| compound | space group | theory | formation energy per atom [eV atom⁻¹] |
|---|---|---|---|
| Ag3 Al2 Sr1 | P6/mmm | PBEsol+D3(BJ) | -0.2 |